{"formula": "gas-phase reaction GeH3Me → GeH3 + Me", "xc": "PBE0-D3(BJ)", "Ge-C distance to the leaving ligand in the reactant [Å]": 1.946, "total Wiberg-Mayer bond order to the leaving ligand": 0.96, "relaxed force constant of the bond that breaks [N/m]": 263, "Bader charge on the leaving ligand in the reactant [e]": -0.35, "electronic dissociation energy to unrelaxed fragments [kJ/mol]": 372}
{"formula": "bare C54-TiSi2(001)", "case": "C atom (bonded to 2 H, C and Al; one of 2 alike) of intact adsorbed AlEt3, coverage 0.64 per nm²", "xc": "r2SCAN ΔSCF on r2SCAN+rVV10 geometries", "remark": "not checked against measurements; the thin slab distorts; the surface is metastable, as it has a lower form", "core-level C 1s binding-energy shift (relative to C bonded to 2 H, C and Al in gaseous AlEt3, after adding the adsorbate-free surface's work function) [eV]": -1.90, "initial-state part of the C 1s shift (relative to C bonded to 2 H, C and Al in gaseous AlEt3, after adding the adsorbate-free surface's work function) [eV]": 0.04, "final-state (screening) part of the C 1s shift (relative to C bonded to 2 H, C and Al in gaseous AlEt3, after adding the adsorbate-free surface's work function) [eV]": -1.94}
{"formula": "an interstitial O at the 180° domain wall on (010) in polar orthorhombic (Pca21) Hf0.5Zr0.5O2", "case": "with the tetragonal pattern reversed and the polar layers in register, which is locally Pbca, cations ordered in planes that alternate along c, charge -2, defect at (0, 0, 0.5) of the non-polar parent's cell, one defect per 53 Å² of wall", "xc": "PBEsol on r2SCAN+rVV10 geometries", "remark": "not checked against measurements; the defect partly reverses its neighbours; the defect changes its form as the wall passes; a layer can be half reversed, so the wall's places are only nominal; the extra O can hold its layer partly reversed; uncorrected for its images' field, which can attract the wall", "binding energy to the wall (positive if they attract) [eV]": 0.020}
{"formula": "heavily doped SiGe (F-43m) with 3.12% substitution of Ge by In ([In] = 7.3×10²⁰ cm⁻³)", "case": "ordered alloy, periodic array of neutral dopants, at the undoped r2SCAN lattice, no spin-orbit coupling", "xc": "HSE06 on r2SCAN geometries", "remark": "not checked against measurements", "Fermi level below the valence band edge (undoped host with as many holes in jellium) [eV]": 0.295}
{"formula": "BaTiO3(001) thin-film capacitor (polar tetragonal P4mm phase) with Ni-terminated NiAl(001) electrodes at zero bias (short circuit)", "case": "17 cation planes thick, ending in TiO2, CsCl-type NiAl strained to fit the film, abrupt single-domain model, planes counted from the interface that the polarization points away from", "xc": "r2SCAN+rVV10", "remark": "not checked against measurements", "out-of-plane polar cation-anion offset in cation plane 13 [Å]": 0.10, "out-of-plane polar cation-anion offset in cation plane 14 [Å]": 0.07, "out-of-plane polar cation-anion offset in cation plane 15 [Å]": 0.07, "out-of-plane polar cation-anion offset in cation plane 16 [Å]": 0.06, "out-of-plane polar cation-anion offset in cation plane 17 [Å]": 0.04}
{"formula": "reaction C2* → 2 C* on Ru(0001) precovered with 11.8 F per nm²", "case": "1.02 nm² cell", "xc": "RPBE//rev-vdW-DF2", "remark": "the layer rearranges into a higher form than its reference, and a lower one may exist; the barrier may be too high, as the path starts above the reactants' lowest state", "activation barrier from the adsorbed reactant [eV]": 1.95}
{"formula": "atomic Cl adsorbed on bare θ-TaN(0001), ending in Ta", "case": "coverage 1.12 per nm²", "xc": "vdW-DF2", "remark": "the surface is metastable, as it has a lower form", "shortest bond from adsorbate Cl to surface Ta [Å]": 2.60}
{"formula": "dissociative ionization of gas-phase SbBr2 by electron impact to give SbBr⁺ + Br + 2e⁻", "xc": "CCSD(T)//ωB97X-D3(BJ)", "remark": "not checked against measurements", "thermochemical threshold energy at 0 K [eV]": 10.80}
{"formula": "InGaZnO4", "sg": "P2/m", "case": "Os on Ga's site, Ga and Zn ordered in rows, charge +3, spin 1, about Cs symmetry", "xc": "HSE06", "net spin on all the Ga atoms [electrons]": 0.01, "net spin on all the In atoms [electrons]": 0.01, "net spin on all the O atoms [electrons]": 0.75, "net spin on all the Os atoms [electrons]": 1.23, "net spin on all the Zn atoms [electrons]": 0.01}
{"formula": "polar orthorhombic (Pca21) HfO2 with Zr on 75% of the cation sites, with the dopants filling adjacent cation planes in turn, normal to the polar phase's c axis", "case": "stress-free, Zr24Hf8O64 cell", "xc": "HSE06", "mean static permittivity (at fixed strain)": 23.7, "static permittivity along the long axis a (at fixed strain)": 20.3, "static permittivity along b (at fixed strain)": 25.7, "static permittivity along the polar axis c (at fixed strain)": 25.0}
{"formula": "aqueous cleavage of the Si-N bond of Si(NH2)3-NH2 (a cluster model of silicon nitride) by NH2OH (by its O)", "case": "3 further explicit waters, etchant at 1 mol/L, associative path", "xc": "ωB97M-V/SMD//B3LYP-D4", "remark": "this method missed its lab check", "electronic energy of the reactant complex relative to the separated reactants [kJ/mol]": -48.2, "electronic energy of the first transition state relative to the separated reactants (Si-O forms) [kJ/mol]": 8.2, "electronic energy of the intermediate relative to the separated reactants (adduct) [kJ/mol]": -65.7, "electronic energy of the second transition state relative to the separated reactants (Si-N breaks) [kJ/mol]": -46.0, "electronic energy of the product complex relative to the separated reactants [kJ/mol]": -111.4}
{"formula": "N1 Ta2", "sg": "P-31m, No. 162", "case": "F hopping between interstitial positions", "xc": "r2SCAN", "remark": "not checked against measurements; reaching this path from the most stable site may cost more", "migration barrier for diffusion within the (001) plane (without zero-point energy) [eV]": 0.95, "migration barrier for diffusion within the (001) plane (with zero-point energy) [eV]": 0.90}